Simulation summary

Formula  System  Method  Remark  Principal ¹⁷⁷Hf hyperfine value (smallest in size) [MHz]  Principal ¹⁷⁷Hf hyperfine value (middle in size) [MHz]  Principal ¹⁷⁷Hf hyperfine value (largest in size) [MHz]
ferroelectric orthorhombic hafnium dioxide  Mg–F defect pair (Mg_{Hf}–F_{O}), charge 0, spin 1/2, on the O site with 3 Hf at a mean 2.10 Å, about C1 symmetry, nucleus: Hf with 7 O at 2.02 to 2.27 Å, 2.27 Å from the atom with the most spin  HSE06  this charge is never the stable one; the electron may be partly the host's own; the isotropic part lacks core polarization  -13.5  -14.5  -15.7